Computed values

Crystal; System; Method; Remark; Result
amorphous InGaZnO₄ generated with a cooling rate of 3 K/ps; "Ga atom (bonded to 4 O; 2.47 Å from the defect) at an O vacancy holding one H (charge -1; as H on metal; the missing O was bonded to 3 In; nearest metals In at 1.9 Å, In at 1.9 Å, In at 2.0 Å, Zn at 2.9 Å and Ga at 3.5 Å)"; LAK on r²SCAN geometries; "such values missed their lab check; a learned potential made the glass; metals trap two of the electrons, and in HSE06 such forms are almost never as stable as charge +1; includes a lasting rearrangement of the glass"; quadrupole interaction constant C_Q of the ⁷¹Ga nucleus 27.1 MHz
methylated amorphous SiO2 (a model of SiOCH), with 2.8 Si-CH3 and 1.4 OH per nm²; "reaction Ru(tmm)(CO)3 → Ru(tmm)(CO)2* + CO (Ru(tmm)(CO)3 = tricarbonyl(trimethylenemethane)ruthenium) at a full inhibitor layer of acetic acid (bound by AcOH + OH* → C2H3O2* + H2O; 0.7 per nm²), 1.45 nm² cell"; r²SCAN+rVV10; "an unconfirmed saddle; one patch of a glass that a learned potential made; the slab may have a lower form"; "atoms-in-molecules (AIM) charge of the reacting O atom at the transition state -1.67 e; atoms-in-molecules (AIM) charge of the reacting Ru atom at the transition state 0.87 e; atoms-in-molecules (AIM) charge of the reacting C atom at the transition state 1.14 e"